Simulation summary

Formula  Symmetry  Method  Magnetic moment per atom [Bohr magnetons per atom]
chromium orthovanadate  I41md  r2SCAN+U+rVV10  0.50
HfTa2B6  P6/mmm  DFT (PBE)  0.00